crystal; symmetry; case; method; remark; result
TaTi3CrC5; #160; manganese substituting for chromium (Mn_Cr), site fraction 1/4; r2SCAN; doubtful: the cells may differ in a second way, such as a distortion that only some of them made, so their differences needn't come from the stated change; "average DOS within approximately ±0.4 eV of the Fermi level 0.267 states/eV per atom; spin polarization near the Fermi level 9.59 %; net magnetic moment of the simulation cell (spin only) 7.042 μB"
BiZr2As; #194; antimony substituting for bismuth (Sb_Bi), site fraction 1/8; optB88-vdW; doubtful: it includes the strain energy of another functional's geometry; substitution energy -0.59 eV
CuAu-I-type MnPt; -; silicon substituting for manganese (Si_Mn), site fraction 1/16; r2SCAN; not the ground state; "average DOS within approximately ±0.4 eV of the Fermi level 0.280 states/eV per atom; spin polarization near the Fermi level -3.27 %; net magnetic moment of the simulation cell (spin only) 67.54 μB; highest spin magnetic moment among all atomic sites 4.194 μB"
MgMn2SnO6; R3; -; PBEsol+U; -; highest spin magnetic moment among all atomic sites 4.428 μB
Zn4Ba3Si4; #71; neutral native zinc interstitial (Zn_i), 33-atom supercell; AM05; -; average DOS within approximately ±0.4 eV of the Fermi level 0.311 states/eV per atom
PbLaSbO6 (11-20); #149; 10.9 Å thick film; r²SCAN+rVV10; -; CBM depth below vacuum 4.89 eV
VMgO3 (110); #63; 18.6 Å thick film; N12-SX; -; valence band maximum below the vacuum level 5.43 eV
Ti5NbO12; #12; neutral missing oxygen atom (V_O) (site 4 of 5), 36-atom supercell; PBEsol; -; average DOS within approximately ±0.4 eV of the Fermi level 0.492 states/eV per atom
RuLaSi2; #11; yttrium substituting for lanthanum (Y_La), site fraction 1/8; r2SCAN; -; substitution energy -0.03 eV
Zn2NiFe (110); #123; 5.5 Å thick film; PBEsol; -; E_surf 1.92 J/m2
NiSc2As (010); #38; 5.5 Å thick film; BEEF-vdW; -; average DOS within approximately ±0.2 eV of the Fermi level 1.212 states/eV per atom
Nb2ScSi2; #127; neutral missing silicon atom (V_Si), pure-element reservoirs, 30-atom supercell; HSE06; doubtful: it includes the strain energy of another functional's geometry; defect formation enthalpy ΔHf 4.08 eV
SrAgTeF; P4/nmm; (100) surface, 6.4 Å film; PBEsol; -; CBM depth below vacuum 2.69 eV
Sc4AsSe3; #139; -; vdW-DF2; doubtful: it includes the strain energy of another functional's geometry; heat of formation -1.48 eV per atom
BaPdP; P63/mmc; (11-20) surface, 8.3 Å film; PBEsol; -; E_surf 0.95 J/m2
In3Mn2; #83; -; PBEsol+DMFT; not the ground state; "largest local d moment surviving at long times in the paramagnet 3.637 μB; highest instantaneous on-site magnetic moment of the d electrons 3.751 μB"